Calculated properties

According to r2SCAN + SOC, silver permanganate (P21/c, No. 14) has a r2SCAN gap with the coupling of 0.71 eV.